LaY3Al4 (space group P4/mmm) / r2SCAN / resistivity × MFP, worst axis 25.8 ×10⁻¹⁶ Ω m²
monoclinic K3P2PuS8 (space group P21/c) / r2SCAN+rVV10 shifted to the HSE06 gap / n_∞ 2.02 / high-frequency dielectric constant 4.08 / refractive index at a wavelength of 589 nm 2.08 / birefringence in the long-wavelength limit 0.047 / birefringence at a wavelength of 589 nm 0.072 / ν_d 19
tetragonal AgGe4Ir3La2 (space group P-4m2) / r2SCAN / modulus of rigidity (G) 38.3 GPa / E-modulus 105 GPa / ν 0.38 / density 10.8 g/cc / bulk modulus under hydrostatic loading 140 GPa / universal anisotropy index (5G_V/G_R + K_V/K_R − 6) 1.8
hexagonal MoNbSi (space group P-62m) / r2SCAN / modulus of rigidity (G) 122 GPa / E-modulus 310 GPa / ν 0.28 / density 7.81 g/cc / bulk modulus under hydrostatic loading 229 GPa / universal anisotropy index (5G_V/G_R + K_V/K_R − 6) 0.12